Calculated properties

| Compound | Symmetry | System | Functional | Remark | Result |
|---|---|---|---|---|---|
| ordered Sn₀.₂Si₀.₈C | Imm2 | - | GGA-PBEsol | without LO-TO splitting | highest optical phonon frequency at Γ 863 cm⁻¹ |
| Sr₂ZnNAs | P2₁/m | - | PET-OMat-S (machine-learned potential) | - | formation energy from the elements -0.83 eV/atom |
| PdNi₂Al | P4/mmm | at 2.5 GPa | GGA-PBEsol | - | V/N 11.9 Å3/atom |
| VReAs | P4/nmm | - | LAK | - | density of states N(E) averaged over approximately E_F ± 0.4 eV 0.633 states/eV per atom |
| Ga5AlP4Sb2 | Pmm2 | +0.75% biaxial strain in the (001) plane | MACE-MPA-0 (machine-learned potential) | without LO-TO splitting | highest optical phonon frequency at Γ 390 cm⁻¹ |
| Zn2GeSiP4 | I-4 | - | SevenNet-l3i5 (machine-learned potential) | - | bulk modulus B 73 GPa |
| CdI2-type vanadium diiodide | - | +3% [11̄00] uniaxial strain | r2SCAN+rVV10 | - | net magnetic moment μ 1.00 μ_B/atom |
| ZrCuGeSi | P4/nmm | - | r²SCAN | - | ab-plane electron-phonon resistivity at 300 K 18.45 μΩ·cm; phonon-limited resistivity along the c axis at 300 K 36.31 μΩ·cm; electron-phonon interaction constant lambda 0.436; electron mean free path at 300 K 7.060 nm |
| CaLaIrZn | Amm2 | - | GGA-PBEsol | - | V/N 23.7 Å3/atom |
| Li₂ZnSnTe₄ | I4̄2m | - | r2SCAN50 | - | theoretical direct gap E_g,dir 3.464 eV |
| ordered ZnSe₀.₆S₀.₂Te₀.₂ | Cm | -1% (001) biaxial strain | GGA-PBEsol | - | strain-induced change in total energy 1.238 meV atom⁻¹; mean in-plane stress σ_∥ (positive = tensile) -0.882 GPa |
| D019 Ni₃In | - | -2.4% [11̄00] uniaxial strain | HSE06 | doubtful: the cell isn't fully relaxed | V/N 13.7 Å3/atom |
| TiPtS2Se2 | P-3m1 | at 3 GPa | rVV10 | - | density of states N(E) averaged over approximately E_F ± 0.2 eV 0.240 states/eV per atom |
| SnZn3SSe3 | Pmm2 | - | PET-MAD-S 1.6 (machine-learned potential) | without LO-TO splitting | highest optical phonon frequency at Γ 285 cm⁻¹ |
| SrAgBi | P6₃mc | - | SevenNet-0 (machine-learned potential) | - | formation energy from the elements -0.61 eV/atom |
| V₅Mo₃ | Pmm2 | - | r²SCAN | - | V/N 14.1 Å3/atom |
| Tl4CuAg3S4 | I-42m | - | r2SCAN+rVV10 | - | electron effective mass 0.18 mₑ |
| cobalt carbodiimide | P6₃/mmc | - | GGA-PBEsol | - | density ρ 4.803 g/cm³; mean NN distance 1.430 Å; a-axis length 2.937 Å; cell length c 9.162 Å; average distance from the Co site to its 6 nearest neighbors 1.993 Å |
| GdAlTe₂ | P1 | - | GGA-PBEsol | - | V/N 25.8 Å3/atom |
| MgTiCuZn | F4̄3m | +3% (110) biaxial strain, out-of-plane dimension fixed | r²SCAN | without LO-TO splitting | highest optical phonon frequency at Γ 279 cm⁻¹ |
| SnZn₄Se₅ | I4̄m2 | - | GGA-PBEsol | - | formation energy from the elements -0.52 eV/atom |
| LaYLuF₃Br₆ | Cm | - | optPBE-vdW | - | E_mix (ref. YLu₂F₃Br₆ and La₂YF₃Br₆, both C2/m) 1.081 meV atom⁻¹ |
| LiYTe₂ | P3̄m1 | - | r²SCAN | - | V/N 28.7 Å3/atom |
| Ag₃SO₄F | P4̄3m | - | optPBE-vdW | - | formation energy from the elements -1.01 eV/atom |